DFT results

formula; symmetry; case; functional; remark; result
lonsdaleite (C); P63/mmc; -2% biaxial strain in the (0001) plane; DFT-PBEsol; doubtful; energy relative to the unstrained cell 19.60 meV/atom
CuPt-ordered Ga2PAs; -; -; SevenNet-0+D3(BJ) (machine-learned potential); without LO-TO splitting; top optical phonon 346 cm⁻¹
CsCl-type TiCo; -; -; DFT-PBE; "doubtful; without LO-TO splitting"; top optical phonon 218 cm⁻¹
MoTi2Se6; C2/m, monoclinic; -; rev-vdW-DF2; -; density of states within about 0.2 eV of the Fermi level 0.646 states/eV per atom